Calculated properties

At the PBE0@PBE level, NaBiSn2O6 (P4mm) shows a calculated smallest direct gap of 4.419 eV.

At the PET-OMat-S+D3(BJ) (machine-learned potential) level, AuAgCs2I3Cl3 (Amm2) (Amm2 order with 67% unlike pairs) shows a highest zone-centre vibration of the computed cell of 312.4 cm⁻¹ and an energy relative to the Fmm2 order of -5.515 meV/atom.

According to revTPSS, In2SbBr (P-6m2) has a density of states within about 0.2 eV of the Fermi level of 0.431 states/eV per atom.

At the rSCAN level, strontium aluminum titanium oxide (SrAl2TiO6) (R32) (at 7.5 GPa) (remark: doubtful) shows a mean electron mass of 3.05 m_e.

According to DFT-PBEsol, cadmium zinc sulfide (CdZnS2) (P3m1) (+1% uniaxial strain along [11-20]) has a hole mass (harmonic mean over directions) of 0.363 m_e.

According to DFT-PBEsol, NaCl-type cadmium selenide has a bulk modulus of 72 GPa. Measurements on it find a bulk modulus of 74 GPa (6-coordinate, high-pressure phase).

At the DFT-r2SCAN level, BFO (R3m) (at 16 GPa) shows a net moment of 0.69 μB/atom. Experiment gives BiFeO3 (perovskite) a saturation moment per atom of 0.01 μB (in a saturating field, 5 K, weak ferromagnetism of canted antiferromagnet, epitaxial film, SQUID magnetometry).

At the DFT-PBEsol level, Mg2Cd2Se3Te (P3m1) shows a mean electron mass of 0.11 m_e.

According to DFT-PBEsol, Mg2OsH6 (Fm-3m) (+1.5% biaxial strain in the (111) plane) has a lowest optical phonon at the zone centre (negative if imaginary) of 163.3 cm⁻¹, a mean electronic relative permittivity of 5.191, a long-wavelength refractive index (mean over directions) of 2.279 and a birefringence (extraordinary less ordinary index) of -0.007.

According to DFT-PBE, manganese nickel nitride (Mn2Ni2N) (Cmmm) has a density of states within about 0.2 eV of the Fermi level of 0.732 states/eV per atom, a spin polarisation near the Fermi level of -25.58 % and a largest spin moment on one atom of 2.772 μB.

According to DFT-PBEsol, cubic LaAlO3 (Pm-3m) (-1% uniaxial strain along [110]) has a mean electron mass of 0.51 m_e.

At the DFT-HSE06 level, calcium cadmium cobalt oxide (CaCdCo4O8) (F-43m) shows a calculated smallest direct gap of 3.683 eV.